ordered Sc₀.₅In₀.₅N [P4/mmm]; LAK; electron band mass 0.14 m_e
GeSiO4 [I-4], on the lattice of SnSiO4; PBEsol; electron band mass 0.57 m_e
ordered Ba₀.₅Sr₀.₅TiO₃ [Fm-3m], +3.38% shear deformation between [001] and [110]; PBE; electron band mass 0.58 m_e
rhombohedral perovskite cesium germanium bromide; PBEsol (remark: doubtful: the result may have an error that comes from the set-up or the analysis); electron band mass 0.11 m_e
CaSe₂ [I4/mmm]; PBE (remark: doubtful: the gap is so narrow that the bands may be inverted); electron band mass 0.32 m_e
InGaAl₅As₇ [Cm], +2% strain along the [010] axis, no transverse cell relaxation; PBE; electron band mass 0.07 m_e
Sr2HfTiO6 [P4/mmm], at 6 GPa; PBEsol (remark: doubtful); electron band mass 0.62 m_e
MnZn4S5 [P63mc]; PBE; electron band mass 2.49 m_e